DFT results

| formula | symmetry | method | result |
|---|---|---|---|
| AgCdVO4 | Cmcm | r2SCAN+rVV10 | ρ 5.98 g/cm³; energy above the convex hull of competing phases -22 meV atom⁻¹; cohesive energy (E_coh) 4.76 eV atom⁻¹ |
| NaZnAs | P6_3/mmc | r2SCAN | ρ 4.17 g/cm³; cohesive energy (E_coh) 2.35 eV atom⁻¹ |
| Na2LiTbCl6 | R3 | PBEsol | ρ 2.91 g/cm³ |
| CsZnP | P-6m2 | r2SCAN+rVV10 | ρ 4.59 g/cm³; energy above the convex hull of competing phases -82 meV atom⁻¹; cohesive energy (E_coh) 2.56 eV atom⁻¹ |
| Li3Ba2F7 | P-42_1m | r2SCAN | ρ 3.92 g/cm³; energy above the convex hull of competing phases 70 meV atom⁻¹; cohesive energy (E_coh) 4.87 eV atom⁻¹ |
| HoMg | Pm-3m | r2SCAN | ρ 5.84 g/cm³; DOS(E_F) 1.24 per eV per atom |
| InGaTeO6 | P312 | r2SCAN | ρ 6.59 g/cm³; energy above the convex hull of competing phases 16 meV atom⁻¹; cohesive energy (E_coh) 4.34 eV atom⁻¹ |
| HfSeI2 | Pnma | r2SCAN+rVV10 | ρ 6.14 g/cm³; energy above the convex hull of competing phases 15 meV atom⁻¹; cohesive energy (E_coh) 4.28 eV atom⁻¹ |
| LiScZn2Si2 | P-3m1 | r2SCAN | ρ 4.22 g/cm³; energy above the convex hull of competing phases 21 meV atom⁻¹; cohesive energy (E_coh) 3.37 eV atom⁻¹; DOS(E_F) 0.20 per eV per atom |
| NaYPdSn | F-43m | r2SCAN | ρ 6.84 g/cm³; energy above the convex hull of competing phases 107 meV atom⁻¹; cohesive energy (E_coh) 3.77 eV atom⁻¹ |
| YbPdTl | P-62m | r2SCAN | ρ 11.98 g/cm³; energy above the convex hull of competing phases -47 meV atom⁻¹; cohesive energy (E_coh) 3.41 eV atom⁻¹; DOS(E_F) 0.82 per eV per atom |
| Li2CeIBr5 | Cm | r2SCAN+rVV10 | ρ 4.21 g/cm³; energy above the convex hull of competing phases 68 meV atom⁻¹; cohesive energy (E_coh) 3.50 eV atom⁻¹ |
| Li2Ni2MoO5 | P-1 | r2SCAN+U | ρ 5.48 g/cm³; energy above the convex hull of competing phases 47 meV atom⁻¹ |
| LiTaO2F2 | I-4m2 | r2SCAN+rVV10 | ρ 6.02 g/cm³; energy above the convex hull of competing phases 36 meV atom⁻¹; cohesive energy (E_coh) 6.14 eV atom⁻¹ |
| Tl4O | P-3m1 | r2SCAN+rVV10 | ρ 11.15 g/cm³; energy above the convex hull of competing phases 50 meV atom⁻¹; cohesive energy (E_coh) 2.79 eV atom⁻¹; DOS(E_F) 0.34 per eV per atom |
| Yb2BeSi2O7 | P-42_1m | r2SCAN | ρ 6.27 g/cm³; energy above the convex hull of competing phases 16 meV atom⁻¹; cohesive energy (E_coh) 6.25 eV atom⁻¹ |
| VB4 | Immm | r2SCAN | ρ 4.00 g/cm³; energy above the convex hull of competing phases 144 meV atom⁻¹; cohesive energy (E_coh) 6.21 eV atom⁻¹; DOS(E_F) 0.31 per eV per atom |
| B2 LuZn | - | r2SCAN | ρ 9.63 g/cm³; energy above the convex hull of competing phases -66 meV atom⁻¹; cohesive energy (E_coh) 3.28 eV atom⁻¹; DOS(E_F) 0.63 per eV per atom |
| anti-Ruddlesden-Popper Ca4Sb2O | I4/mmm | r2SCAN+rVV10 | ρ 3.95 g/cm³; energy above the convex hull of competing phases -74 meV atom⁻¹; cohesive energy (E_coh) 4.35 eV atom⁻¹ |
| KCuS | P6_3/mmc | r2SCAN+rVV10 | ρ 3.54 g/cm³; energy above the convex hull of competing phases 14 meV atom⁻¹; cohesive energy (E_coh) 3.55 eV atom⁻¹ |
| Cd(SeCN)2 | P21/c | r2SCAN | ρ 3.59 g/cm³; energy above the convex hull of competing phases 413 meV atom⁻¹; cohesive energy (E_coh) 4.23 eV atom⁻¹ |
| Ac2CoFeO6 | C2/m | r2SCAN+U | ρ 9.13 g/cm³; energy above the convex hull of competing phases -6 meV atom⁻¹ |
| TaTe | P6_3/m | optB86b-vdW | ρ 9.25 g/cm³; DOS(E_F) 1.041 per eV per atom |
| K2BaMgAs2 | Pmc2_1 | r2SCAN | ρ 3.52 g/cm³; energy above the convex hull of competing phases 36 meV atom⁻¹; cohesive energy (E_coh) 2.75 eV atom⁻¹ |
| KZnScTe3 | Cmcm | r2SCAN | ρ 4.69 g/cm³; energy above the convex hull of competing phases 8 meV atom⁻¹; cohesive energy (E_coh) 3.37 eV atom⁻¹ |
| Y2BeN2S | R-3m | r2SCAN | ρ 4.02 g/cm³; cohesive energy (E_coh) 5.93 eV atom⁻¹ |
| LiSbN2 | Pmc2_1 | r2SCAN+rVV10 | ρ 5.08 g/cm³; energy above the convex hull of competing phases 179 meV atom⁻¹; cohesive energy (E_coh) 3.59 eV atom⁻¹ |
| MgInGaS4 | I-4 | r2SCAN+rVV10 | ρ 3.46 g/cm³; energy above the convex hull of competing phases 39 meV atom⁻¹; cohesive energy (E_coh) 3.86 eV atom⁻¹ |
| RbBa2Si2Cl | Cmmm | PBEsol | ρ 3.81 g/cm³; DOS(E_F) 0.17 per eV per atom |
| Sc4MgCo6Ge6 | Im-3m | r2SCAN | ρ 6.46 g/cm³; energy above the convex hull of competing phases 54 meV atom⁻¹; cohesive energy (E_coh) 4.58 eV atom⁻¹; DOS(E_F) 0.31 per eV per atom |
| ordered Rb0.5K0.5Te | Pmc2_1 | r2SCAN+rVV10 | ρ 4.28 g/cm³; energy above the convex hull of competing phases 6 meV atom⁻¹; cohesive energy (E_coh) 2.71 eV atom⁻¹ |
| PdPtI8 | Pmmm | rev-vdW-DF2 | ρ 6.54 g/cm³; energy above the convex hull of competing phases 37 meV atom⁻¹; DOS(E_F) 0.47 per eV per atom |